{"compound": "orthorhombic Hf0.5Zr0.5O2 thin film between (111)-oriented TiN electrodes, with 5.6 additional oxygen atoms per square nanometer", "system": "Ti atom (bonded to 3 N at 1.98 to 2.11 Å, 2 O at 2.15 to 2.17 Å and 1 Cl at 2.35 Å; bonded to the added Cl; in the electrode's outer plane that the polarization points towards) at Cl on O's site (1.5 Å into the orthorhombic Hf0.5Zr0.5O2 from the electrode's outer plane that the polarization points towards) in a stack", "method": "r2SCAN ΔSCF", "remark": "atoms' shifts narrowly missed their lab check; one small model of the interface; the oxide has a head-to-head domain wall", "Ti 2p3/2 core-electron binding energy (CEBE) from the Fermi level, with one-line calibration to experiment [eV]": 454.52, "Ti 2p CLS vs. the average BE in the defect-free electrode interior [eV]": -0.64}
{"compound": "InGaZnO4", "space_group": "P2/m", "system": "Al on Ga's site next to a vacancy of Zn, with its cations ordered, net spin 1 μB at charge +1 and 0 μB at charge 0", "method": "r²SCAN", "remark": "one charge is never the lowest (negative U); the spin is unsure; from an extrapolated curve; such barriers missed their lab check, and real ones can be far lower", "classical barrier for electron capture at charge state +1 (configuration-coordinate diagram) [eV]": 0.01, "non-radiative electron-capture barrier by Marcus theory, starting from charge state +1 [eV]": 0.06, "classical hole capture barrier at charge 0 from the configuration coordinate diagram [eV]": 0.07, "Marcus hole-capture barrier, q = 0 [eV]": 0.11}
{"compound": "cubic Y2O3", "space_group": "Ia-3", "system": "Al on Y's site next to N on O's site, in its lowest form at each charge", "method": "r²SCAN", "remark": "the supercell may bias an open shell's anisotropy; not checked against measurements", "lower bound over defect orientations of the formation energy change per unit tensile biaxial strain in the (001) plane, charge +2, Fermi level at VBM [meV/%]": -8, "upper bound over defect orientations of the formation energy change per unit tensile biaxial strain in the (001) plane, charge +2, Fermi level at VBM [meV/%]": 77, "rate of change of the formation energy with uniaxial-stress tensile strain along [110], q = +2, Fermi energy at the valence band edge, lowest value over orientations [meV/%]": -43, "maximum strain derivative of the defect formation energy over orientations, uniaxial tension along [110], charge state +2, Fermi level at the VBM [meV/%]": 105}
{"compound": "monoclinic ZrO2", "space_group": "P21/c", "system": "Ge on Zr's site next to interstitial O, charge +1, spin 1/2, about C1 symmetry, nucleus: Zr with 8 O at 2.07 to 2.83 Å, 2.21 Å from the atom with the most spin", "method": "PBEsol on HSE06 geometries", "remark": "the isotropic part is numerically unsure by about 3 MHz; the isotropic part lacks core polarization", "⁹¹Zr Fermi contact term A_iso [MHz]": -1.19}
{"compound": "zinc-blende SiGe", "space_group": "F-43m, No. 216", "system": "Si-site C adjacent to a Ge vacancy, ordered compound, not a random alloy, M_tot(q = -1) = 1 μB, M_tot(q = -2) = 0 μB", "method": "r²SCAN", "remark": "the same atoms are lower as another defect; from an extrapolated curve; such barriers missed their lab check, and real ones can be far lower", "classical hole capture barrier at charge -2 from the configuration coordinate diagram [eV]": 0.50}
{"compound": "Si–N scission in SiCN by F⁻(aq) with NH4⁺(aq) (cluster model: Si(CH3)(NH2)2-NHSiH3)", "system": "extra explicit H2O: 3, etchant: 1 mol/L, preassociated, mechanism: associative", "method": "ωB97M-V/SMD//B3LYP-D4", "remark": "this method missed its lab check; in ωB97M-V/SMD it lies below a neighboring minimum, so is no barrier from that side", "Gibbs free energy of TS2 (2 H transfers) relative to the separated reactants at 25 °C [kJ/mol]": 51.9}
{"compound": "NiSi2", "space_group": "Fm-3m", "system": "He migration by the interstitial mechanism, on the way He takes a site of Si and pushes that atom out", "method": "RPBE + harmonic transition-state theory on rescaled r2SCAN geometries and vibrations", "remark": "not checked against measurements; a lower path may have been missed", "log₁₀ D (D in m²/s) at 100 °C": -44.7, "log₁₀ D (D in m²/s) at 400 °C": -27.1, "log₁₀ D (D in m²/s) at 800 °C": -18.9, "Arrhenius activation energy Ea of diffusion at 400 °C [eV]": 2.93, "common logarithm of the diffusion frequency factor D₀ in m²/s at 400 °C": -5.2}
{"compound": "wurtzite GaN", "system": "N self-interstitial adjacent to a N self-interstitial, charge +1, C1 symmetry, local vibrational mode: the 2nd highest of 7, shared by the defect's N and N", "method": "HSE06 at r2SCAN's lattice", "harmonic vibrational frequency [cm-1]": 1272}
{"compound": "dissociation of adsorbed N2O into adsorbed N2 and O on Ru(0001) with 1.3 preadsorbed ethylbenzene molecules per nm²", "system": "1.59 nm² cell, PhEt: ethylbenzene", "method": "RPBE//rev-vdW-DF2", "remark": "not checked against measurements", "reaction energy for separately adsorbed reactants and products [eV]": -2.87}
{"compound": "intermetallic Al2Sc", "space_group": "Fd-3m, No. 227", "system": "suspended 0.62 nm diameter [110]-oriented nanowire, wire stoichiometry Al6Sc3, 9 atoms in the 1D unit cell", "method": "r²SCAN", "broken-bond fraction of the ideal bulk-truncated structure (bulk bonds ≤ 3.76 Å) [%]": 47, "undercoordinated atom fraction (as cut, before relaxation) [%]": 100}
{"compound": "initially unpassivated, dimerized silicon (100) in the buckled p(2×2) structure, after adsorbing 0.8 sulfur atoms per nm²", "system": "reaction 1/2 S2(g) → S(surface), 1.18 nm^2 surface supercell", "method": "HSE06//r2SCAN+rVV10", "remark": "r2SCAN+rVV10 missed its lab check on metals", "average reaction energy from zero to this coverage [eV]": -2.45}
{"compound": "gaseous CH3CCl3", "system": "name: 1,1,1-trichloroethane", "method": "binary-encounter-Bethe (BEB) theory on G0W0 levels//ωB97X-D3(BJ)", "remark": "not checked against measurements", "σ_ion (total, electron impact, 12 eV) [Å²]": 0.135, "σ_ion (total, electron impact, 15 eV) [Å²]": 1.80, "σ_ion (total, electron impact, 20 eV) [Å²]": 5.27, "σ_ion (total, electron impact, 30 eV) [Å²]": 10.2, "σ_ion (total, electron impact, 50 eV) [Å²]": 14.3, "σ_ion (total, electron impact, 70 eV) [Å²]": 15.0}